Calculated properties

| formula | space group | case | functional | result | measured |
|---|---|---|---|---|---|
| CsZr5N6 | P63/mmc, #194 | - | r²SCAN+rVV10 | density 6.80 g/cm³; energy above competing phases 23 meV/atom; cohesive energy 6.71 eV/atom; states at Fermi level 0.23 per eV per atom | - |
| Na2Si2O5 | I-4, #82 | - | r2SCAN meta-GGA | density 2.15 g/cm³; energy above competing phases 61 meV/atom; cohesive energy 5.52 eV/atom | Na2Si2O5 (low-temperature form, P21/c): density = 2.57 g/cm³ |
| Ba2WRe2O12 | P-1, #2 | - | r2SCAN meta-GGA | density 5.50 g/cm³; energy above competing phases 26 meV/atom; cohesive energy 6.02 eV/atom | - |
| tellurite (TeO2) | - | - | r²SCAN+D4 | density 5.73 g/cm³; energy above competing phases -59 meV/atom | density = 5.9 g/cm³ (orthorhombic, 298 K) |
| Rb2SnNb4B8O24 | P1, #1 | - | r2SCAN meta-GGA | density 3.47 g/cm³; cohesive energy 6.42 eV/atom | - |
| Fe4GaTe | P-62m, #189 | - | r2SCAN meta-GGA | density 6.90 g/cm³; energy above competing phases 202 meV/atom; cohesive energy 3.91 eV/atom; states at Fermi level 0.61 per eV per atom | - |
| Ag2Hg2SiSe3S2 | C2, #5 | - | r2SCAN meta-GGA | density 6.30 g/cm³; cohesive energy 2.82 eV/atom | - |
| Ti16Ni48C | Fm-3m, #225 | without spin polarization | r2SCAN meta-GGA | density 8.09 g/cm³; cohesive energy 5.11 eV/atom; states at Fermi level 0.628 per eV per atom | - |
| LiBaSrMg2AlN4 | P21/m, #11 | - | r2SCAN meta-GGA | density 4.23 g/cm³; energy above competing phases 72 meV/atom; cohesive energy 4.06 eV/atom | - |
| Ac3SnS2 | Pmma, #51 | - | r2SCAN meta-GGA | density 7.32 g/cm³; energy above competing phases 30 meV/atom; cohesive energy 5.08 eV/atom; states at Fermi level 0.33 per eV per atom | - |
| Ba3Hf2O7 | I4/mmm, #139 | - | r2SCAN meta-GGA | density 7.70 g/cm³; energy above competing phases -1 meV/atom; cohesive energy 6.75 eV/atom | - |
| SrY3Si4 | P-1, #2 | - | r²SCAN+rVV10 | density 4.25 g/cm³; energy above competing phases 69 meV/atom; cohesive energy 5.05 eV/atom; states at Fermi level 0.46 per eV per atom | - |
| Mg4W3Mo2N10H2 | Cmcm, #63 | - | r²SCAN+rVV10 | density 8.48 g/cm³; energy above competing phases 69 meV/atom; cohesive energy 5.56 eV/atom | - |
| MgBe7Si8N16 | P1, #1 | - | HSE06 hybrid DFT | density 3.25 g/cm³; energy above competing phases 30 meV/atom | - |
| Au2In3 | P63/mmc, #194 | - | r2SCAN meta-GGA | density 10.59 g/cm³; energy above competing phases 2 meV/atom; cohesive energy 3.11 eV/atom; states at Fermi level 0.36 per eV per atom | - |
| RuOs3 | Pmmn, #59 | - | r2SCAN meta-GGA | density 20.10 g/cm³; energy above competing phases 0 meV/atom; cohesive energy 7.61 eV/atom; states at Fermi level 0.60 per eV per atom | - |
| Dy2Mg2NiCuBi4 | R3m | - | HSE06+D3 | density 9.47 g/cm³; energy above competing phases 19 meV/atom | - |
| Nb2RuPt | P4/mmm, #123 | - | r2SCAN meta-GGA | density 12.56 g/cm³; energy above competing phases 41 meV/atom; cohesive energy 6.68 eV/atom; states at Fermi level 0.79 per eV per atom | - |
| V42Ga13BC14 | Amm2, #38 | without spin polarization | r2SCAN meta-GGA | density 6.46 g/cm³; cohesive energy 5.43 eV/atom; states at Fermi level 0.513 per eV per atom | - |
| Bi2NbO5Cl | P-1, #2 | - | r²SCAN+D4 | density 7.52 g/cm³; energy above competing phases 22 meV/atom | - |
| Ta3Re2 | I4/mmm, #139 | - | r2SCAN meta-GGA | density 18.39 g/cm³; cohesive energy 8.25 eV/atom; states at Fermi level 0.238 per eV per atom | - |
| ZrWMo | Imma | - | r2SCAN meta-GGA | density 11.17 g/cm³; energy above competing phases 4 meV/atom; cohesive energy 6.56 eV/atom; states at Fermi level 0.46 per eV per atom | - |
| Nb9Ir26Zn9 | C2/m, #12 | - | r2SCAN meta-GGA | density 16.50 g/cm³; energy above competing phases 46 meV/atom; cohesive energy 6.36 eV/atom; states at Fermi level 0.25 per eV per atom | - |
| NiPd4Pt8Al | Amm2, #38 | - | r2SCAN meta-GGA | density 16.65 g/cm³; energy above competing phases 28 meV/atom; cohesive energy 5.24 eV/atom; states at Fermi level 1.03 per eV per atom | - |
| Y2ReIr3 | R-3m, #166 | - | r2SCAN meta-GGA | density 14.42 g/cm³; energy above competing phases -14 meV/atom; cohesive energy 6.93 eV/atom; states at Fermi level 0.57 per eV per atom | - |
| MnP-type ZrTe | Pnma, #62 | - | r2SCAN meta-GGA | density 7.33 g/cm³; energy above competing phases 25 meV/atom; cohesive energy 4.99 eV/atom; states at Fermi level 0.37 per eV per atom | - |
| MgAuGa | Pnma, #62 | - | r2SCAN meta-GGA | density 8.93 g/cm³; energy above competing phases -30 meV/atom; cohesive energy 3.10 eV/atom; states at Fermi level 0.30 per eV per atom | - |
| MnN | F-43m, #216 | - | r2SCAN meta-GGA | density 5.22 g/cm³; energy above competing phases 149 meV/atom; cohesive energy 4.45 eV/atom; states at Fermi level 0.69 per eV per atom | - |
| Ca23HfW7PoO48 | P-1 | - | r²SCANh | density 5.42 g/cm³ | - |
| LiSrSb | Pnma, #62 | - | r2SCAN meta-GGA | density 4.35 g/cm³; energy above competing phases -79 meV/atom; cohesive energy 3.11 eV/atom | - |
| Zn16PbSn7Si8P32 | I-4, #82 | - | r²SCANh | density 4.13 g/cm³ | - |
| Mn15Ni47BeB | Imm2, #44 | - | DFT (PBEsol) | density 8.81 g/cm³; energy above competing phases 33 meV/atom; states at Fermi level 1.07 per eV per atom | - |